formula; space group; system; method; result
orthorhombic InS; Pnnm, orthorhombic; relaxed from the Pnnm structure; LDA; θD from elastic constants 236.8 K
SnGe7; P3m1, trigonal; -; PBE; volume 25.4 Å3/atom